| compound | space group | case | theory | mean outward shift of the defect site's first shell of neighbours [Å] | largest shift of a host atom [Å] |
|---|---|---|---|---|---|
| Hf2 S3 Te1 | No. 156 | neutral vacant tellurium site (Va(Te)), 24-atom supercell | PBE+D3(BJ) | -0.009 | 0.065 |
| marshite (CuI) | - | neutral vacant iodine site (Va(I)), 32-atom supercell | PBEsol | 2.401 | 2.401 |
| Al1 Cu1 Ni1 | No. 156 | neutral antisite nickel on the aluminum sublattice (Ni(Al)), 27-atom supercell | r2SCAN | -0.026 | 0.072 |
| F6 Zn1 Zr1 | No. 225 | neutral vacant zirconium site (Va(Zr)), 32-atom supercell | PBE | 0.208 | 0.208 |
| Ir1 Ru5 | No. 155 | neutral vacant ruthenium site (Va(Ru)) (next to 3 Ir and 9 Ru), 24-atom supercell | r2SCAN | -0.024 | 0.048 |
| Ga3 In1 S2 Te2 | No. 156 | neutral vacant tellurium site (Va(Te)) (site 2 of 2), 32-atom supercell | PBE+D3(BJ) | -0.299 | 0.329 |
| Al1 As2 In2 Sb1 | No. 44 | neutral vacant antimony site (Va(Sb)), 30-atom supercell | PBE | -0.103 | 0.667 |
| TiNbRu4Al2 | P4/mmm | neutral Al vacancy (site 1 of 2), 32-atom cell | r2SCAN | 0.001 | 0.043 |
| ZnGeP2 | P-4m2 | neutral Zn-on-Ge antisite, 32-atom cell | r2SCAN | 0.002 | 0.044 |
| β′-AuZn | - | neutral vacant gold site (Va(Au)), 32-atom supercell | PBE | -0.085 | 0.085 |
| Mo3 Ta1 | No. 166 | neutral antisite tantalum on the molybdenum sublattice (Ta(Mo)), 32-atom supercell | PBEsol | 0.022 | 0.035 |
| Ga1 N2 Sc1 | No. 166 | neutral vacant nitrogen site (Va(N)), biaxially strained by +1% in the (0001) plane ({111} in cubic notation), cell of 28 atoms | PBE | 0.052 | 0.066 |